First-principles data

[DD-RSH-CAM with spin-orbit coupling] CsNa2Be6(BO3)5 [C2]: computed DD-RSH-CAM direct–fundamental gap difference Eg,dir − Eg = 0.00 eV
[DD-RSH-CAM with spin-orbit coupling] Al3AsSe2S [Cm, No. 8]: computed DD-RSH-CAM direct–fundamental gap difference Eg,dir − Eg = 0.00 eV
[DD-RSH-CAM with spin-orbit coupling] ZrAl3ZnN5 [P2_1, No. 4]: computed DD-RSH-CAM direct–fundamental gap difference Eg,dir − Eg = 0.33 eV
[DD-RSH-CAM with spin-orbit coupling] Sn2ZrO6 [Pmn2_1, No. 31]: computed DD-RSH-CAM direct–fundamental gap difference Eg,dir − Eg = 0.00 eV
[DD-RSH-CAM] NiBe2O3 [P4_2/mmc, No. 131]: computed DD-RSH-CAM direct–fundamental gap difference Eg,dir − Eg = 0.00 eV
[DD-RSH-CAM with spin-orbit coupling] TaSiN3 [C2/m, No. 12]: computed DD-RSH-CAM direct–fundamental gap difference Eg,dir − Eg = 0.48 eV
[DD-RSH-CAM with spin-orbit coupling] ordered Ga0.5Al0.5Sb [P-4m2, No. 115]: computed DD-RSH-CAM direct–fundamental gap difference Eg,dir − Eg = 0.05 eV
[DD-RSH-CAM with spin-orbit coupling] SnAu2BaTe4 [P-42_1c, No. 114]: computed DD-RSH-CAM direct–fundamental gap difference Eg,dir − Eg = 0.21 eV
[DD-RSH-CAM with spin-orbit coupling] BiAsO3 [P2_1/c, No. 14]: computed DD-RSH-CAM direct–fundamental gap difference Eg,dir − Eg = 0.02 eV
[DD-RSH-CAM with spin-orbit coupling] Al2GaCu3O6 [P-3m1, No. 164]: computed DD-RSH-CAM direct–fundamental gap difference Eg,dir − Eg = 1.34 eV
[DD-RSH-CAM with spin-orbit coupling] Ti2Al2GeO9 [R-3c, No. 167]: computed DD-RSH-CAM direct–fundamental gap difference Eg,dir − Eg = 0.13 eV
[DD-RSH-CAM with spin-orbit coupling] Ga3AsS3 [Pmn21]: computed DD-RSH-CAM direct–fundamental gap difference Eg,dir − Eg = 0.00 eV